Computed values

crystal  method  remark  thermochemical threshold energy at 0 K [eV]
gas-phase ion-pair formation e⁻ + MoO(NMe2) → Mo(NMe2)⁺ + O⁻ + e⁻  r2SCAN-D4//ωB97X-D3(BJ)  not checked against measurements  11.35
gas-phase dissociative ionization e⁻ + MgH(vinyl) → Mg(vinyl) + H⁺ + 2 e⁻  B2GP-PLYP-D3(BJ)//ωB97X-D3(BJ)  not checked against measurements  16.44
the gas-phase dissociative ionization e⁻ + InF3(SMe2) → InF2(SMe2)⁺ + F + 2 e⁻  ωB97M-V//ωB97X-D3(BJ)  not checked against measurements  11.95
gas-phase ion-pair formation e⁻ + SiMe(vinyl) → Si(vinyl)⁺ + CH3⁻ + e⁻  CCSD(T)//ωB97X-D3(BJ)  not checked against measurements  9.90
dissociative electron ionisation of an isolated LuO molecule (products: Lu, O⁺, 2 e⁻)  CCSD(T)//ωB97X-D3(BJ)  not checked against measurements; includes a large, rough spin-orbit shift; an atom's spin-orbit lowering may be too small  20.20
the gas-phase ion-pair formation e⁻ + PdCp → Pd⁺ + Cp⁻ + e⁻  PBE0-D3(BJ)//ωB97X-D3(BJ)  not checked against measurements; a structure keeps a stray imaginary mode  8.42
the gas-phase dissociative electron attachment e⁻ + GeBr2I2 → GeBr2I⁻ + I  r2SCAN-D4//ωB97X-D3(BJ)  not checked against measurements  -1.43
gas-phase reaction e + SnF₄(CO) → CO⁺ + SnF₄ + 2e  PBE0-D3(BJ)//ωB97X-D3(BJ)  not checked against measurements  14.24